DD-PBE0 run on self-trapped holes (a peroxide at charge +2) in amorphous InGaZnO4 of low density (4.75 g/cm³), on atoms within a few Å of an O site at the top of the valence band, originally bonded to Zn at 1.91 Å, Zn at 1.98 Å, In at 2.06 Å (remark: a learned potential made the glass; not checked against measurements, and a related check on crystals missed; a single hole may be bound too weakly; one site in one model) finished: transition level below conduction band (+2/+1) = 2.77 eV, transition level below conduction band (+1/0) = 2.51 eV, transition level above valence band (+2/+1) = 1.50 eV, transition level above valence band (+1/0) = 1.76 eV